First-principles data

substitutional Al on an In site with added H near the amorphous HfO2/amorphous In2O3 interface, 6.7 Å into the amorphous In2O3 from interface 1 by HISS (remark: one site in one model; shallow levels aren't counted) → stable charge across the gap of amorphous In2O3 1 e